Calculated properties

TiNi7 in P-6m2
functional: PBEsol+SOC
remark: doubtful
average DOS within approximately ±0.2 eV of the Fermi level: 1.530 states/eV per atom

CuCo3Nb2 in R-3m, No. 166, biaxial ε_∥ = +2%, (10-10) plane
functional: r²SCAN
average DOS within approximately ±0.2 eV of the Fermi level: 1.308 states/eV per atom
energy relative to the unstrained structure: 13.40 meV per atom
mean in-plane stress σ_∥ (positive = tensile): 8.227 GPa

Ni3PtCo2 in P3m1, No. 156, biaxial ε_∥ = -3.6%, (0001) plane
functional: r²SCAN
average DOS within approximately ±0.2 eV of the Fermi level: 0.982 states/eV per atom
spin polarization near the Fermi level: -73.89 %
maximum atom-resolved spin moment: 2.041 μ_B

Na3Ga3Se4Te2, sheet
functional: PBEsol+D3(BJ)
average DOS within approximately ±0.2 eV of the Fermi level: 0.316 states/eV per atom

Ru2Rh4CoCu in C222
functional: r²SCAN
average DOS within approximately ±0.2 eV of the Fermi level: 1.054 states/eV per atom
spin polarization near the Fermi level: -7.27 %
maximum atom-resolved spin moment: 1.996 μ_B

SnZnEr in P6_3/mmc, No. 194
functional: GGA-PBEsol
average DOS within approximately ±0.2 eV of the Fermi level: 2.520 states/eV per atom
spin polarization near the Fermi level: -85.87 %
maximum atom-resolved spin moment: 2.433 μ_B

TiNi3 in Pmmn, at 5 GPa
functional: MS-PBEl
remark: doubtful: the average over energy may be far from the value at the Fermi level itself, and can even change the other way
average DOS within approximately ±0.2 eV of the Fermi level: 0.463 states/eV per atom

Cd3Pt4Mn in Pmmm, No. 47
functional: BEEF-vdW
average DOS within approximately ±0.2 eV of the Fermi level: 0.270 states/eV per atom
spin polarization near the Fermi level: -13.13 %
maximum atom-resolved spin moment: 4.006 μ_B

NiPt5 in Cmmm, No. 65
functional: GGA-PBEsol
average DOS within approximately ±0.2 eV of the Fermi level: 1.651 states/eV per atom
spin polarization near the Fermi level: -28.15 %
maximum atom-resolved spin moment: 0.679 μ_B

CuTiHf in P4/nmm, No. 129
functional: HSE
average DOS within approximately ±0.2 eV of the Fermi level: 0.346 states/eV per atom

Pt3Se4Te2 in Cm, at 4.5 GPa
functional: LDA
average DOS within approximately ±0.2 eV of the Fermi level: 0.342 states/eV per atom

InCuIrTi in F-43m, No. 216, cell parameters taken from ZrIrCuIn
functional: r²SCAN
average DOS within approximately ±0.2 eV of the Fermi level: 0.843 states/eV per atom
average Fermi velocity: 2.990 10⁵ m/s

FeTa6P2 in P-62m, No. 189, [1-100]–[11-20] shear strain: +2.25%
functional: TM
average DOS within approximately ±0.2 eV of the Fermi level: 0.695 states/eV per atom

cubic perovskite TaSrO3
functional: r2SCAN+rVV10
average DOS within approximately ±0.2 eV of the Fermi level: 0.226 states/eV per atom

NiFeCaSi2 in I-4m2, No. 119, biaxial ε_∥ = -2%, (001) plane
functional: r²SCAN
average DOS within approximately ±0.2 eV of the Fermi level: 0.369 states/eV per atom
energy relative to the unstrained structure: 10.43 meV per atom
mean in-plane stress σ_∥ (positive = tensile): -5.632 GPa

WMg6 in Fm-3m
functional: r²SCAN
average DOS within approximately ±0.2 eV of the Fermi level: 1.117 states/eV per atom
polycrystalline shear modulus in the Voigt-Reuss-Hill approximation: 28.90 GPa
Young's modulus (Voigt–Reuss–Hill average): 74.23 GPa
stiffness matrix element C11: 79.29 GPa
stiffness matrix element C12: 46.37 GPa
stiffness matrix element C44: 42.12 GPa

PdPtFe3Mn in Pmm2, No. 25
functional: r²SCAN
average DOS within approximately ±0.2 eV of the Fermi level: 0.470 states/eV per atom
spin polarization near the Fermi level: -40.98 %
maximum atom-resolved spin moment: 3.762 μ_B

Pd3TeS3Se2 in P3m1, No. 156
functional: HSE06+D3(BJ)
average DOS within approximately ±0.2 eV of the Fermi level: 0.285 states/eV per atom

CoFe6 in R-3m, No. 166, under an applied pressure of 4.5 GPa
functional: HSEsol
average DOS within approximately ±0.2 eV of the Fermi level: 0.432 states/eV per atom
spin polarization near the Fermi level: -56.48 %
maximum atom-resolved spin moment: 2.978 μ_B

Ca2HfFeO6 in Fm-3m, on the lattice of Ba2HfFeO6
functional: WC
average DOS within approximately ±0.2 eV of the Fermi level: 0.394 states/eV per atom
spin polarization near the Fermi level: -99.99 %
maximum atom-resolved spin moment: 1.686 μ_B

Al5Mn2Cr in I4/mmm, No. 139
functional: v2-sregTM
average DOS within approximately ±0.2 eV of the Fermi level: 0.498 states/eV per atom
spin polarization near the Fermi level: -4.27 %
maximum atom-resolved spin moment: 2.168 μ_B

Bi in Pnma, at 4 GPa
functional: optPBE-vdW
remark: doubtful
average DOS within approximately ±0.2 eV of the Fermi level: 0.426 states/eV per atom

NiMn6As2 in P-62m, No. 189
functional: r²SCAN
average DOS within approximately ±0.2 eV of the Fermi level: 0.756 states/eV per atom
spin polarization near the Fermi level: -48.01 %
maximum atom-resolved spin moment: 3.503 μ_B

NiAs-type NbS, ε = +3% along [1-100], all other strain components zero
functional: LAK
average DOS within approximately ±0.2 eV of the Fermi level: 0.654 states/eV per atom
average Fermi velocity: 5.496 10⁵ m/s